Calculated properties

monoclinic ZrO2 (P21/c), Cl on O's site next to Sr on Zr's site by HSE06 (remark: the host may rearrange around Sr_Zr(0)) => complex binding energy for neutral defects (positive means attraction) 4.13 eV
rhombohedral lanthanum aluminum oxide, N_O-Hf_Al by HSE06 => complex binding energy for E_F at midgap (positive means attraction) 0.44 eV, complex binding energy for E_F at the CBM (positive means attraction) 0.44 eV